Simulation summary

Within r2SCAN, a (11-20) slab of BiLaO<sub>3</sub> [R3c] is found to have a surface formation energy of 0.64 J/m^2. Within r2SCAN, a (201) slab of HfSi<sub>4</sub>Zr<sub>5</sub> [P4/m] is found to have a surface formation energy of 2.00 J/m^2. Experimentally, Al2O3 (phase not stated) has a mean surface energy of 0.905 J/m² (polycrystal). A (100) slab of theta-Al<sub>2</sub>O<sub>3</sub> was studied in r2SCAN+rVV10, where its surface formation energy equals 1.00 J/m^2. Within r2SCAN+rVV10, a (10-13) slab of In<sub>2</sub>SSe [P3m1] (remark: perhaps lowered by a distortion) is found to have a surface formation energy of 0.29 J/m^2.